{"compound": "a-InGaZnO4 obtained at a quenching rate of 270 K ps⁻¹", "system": "O atom (bonded to 2 Ga and 2 Zn; 3.51 Å from the defect) at an O vacancy (charge +2; the missing O was bonded to 2 Ga and 1 Zn; nearest metals Ga at 2.1 Å, Ga at 2.7 Å, Zn at 2.7 Å, Ga at 3.4 Å and Zn at 3.9 Å)", "method": "HSE06 on r2SCAN geometries", "remark": "such values missed their lab check; a learned potential made the glass", "¹⁷O NMR quadrupolar coupling parameter C_Q [MHz]": 1.95}